Simulation summary

[MACE-MPA-0 (machine-learned potential)] KCdSbCl6 (P312): volume = 33.0 Å3/atom
[DFT-HSE06] NbW3Si8 (P4/mmm): electronic density of states near the Fermi level (within about 0.4 eV) = 0.157 states/eV per atom
[DFT-PBEsol] (001)-oriented Ni8Al surface (I4/mmm), 7.0 Å film: surface energy γ = 2.63 J/m²
[optB88-vdW] Sr6AgIn (C2/m), In_i⁰, 32-atom cell, from the pure elements (remark: doubtful: it includes the strain energy of another functional's geometry): defect formation energy = -0.74 eV
[TM] (100)-oriented RbO4I surface (I41/a), 9.0 Å film: electron affinity = 4.65 eV
[DFT-PBEsol] SrMg5TeSe5 (P1): electron effective mass m* = 0.35 m_e
[MACE-MPA-0 (machine-learned potential)] AlGaTiO5 (Cmc21): E_f = -2.80 eV/atom
[PBEsol+U+D3(BJ)-ATM] KSmPdO3 (C2/m): magnetic moment = 0.83 μ_B/atom
[N12] ScSiTe3 (P-31m): electron effective mass m* = 0.54 m_e
[vdW-DF2] ReO3-type ScF3, H_F, 1 in 24: substitution energy = 5.14 eV
[DFT-HSE06] RuPt4Pd3 (I4/mmm), neutral C interstitial, 32-atom cell, from the pure elements (remark: doubtful: it includes the strain energy of another functional's geometry): defect formation energy = 0.78 eV
[r²SCAN+SOC] In2Ga4P3As3 (P1), Cd_In (next to 2 As and 2 P), 1 in 4 (remark: doubtful: it includes the strain energy of another functional's geometry): substitution energy = 0.81 eV
[rMS-RPBEl] Zr2InN (P63/mmc), P_N, 12.5% P: electronic density of states near the Fermi level (within about 0.4 eV) = 0.405 states/eV per atom
[DFT (LDA)] NbSi3C4 (Pm), P_C (site 1 of 8), 1 in 16 (remark: doubtful: it includes the strain energy of another functional's geometry): substitution energy = 1.07 eV
[DFT-r2SCAN] Ti3MoSi4 (Cmc21), B_i⁰, 32-atom cell: electronic density of states near the Fermi level (within about 0.4 eV) = 0.529 states/eV per atom
[DFT-HSE06] (010)-oriented Rh2CuAl8 surface (C2/m), 13.6 Å film: electron work function = 4.34 eV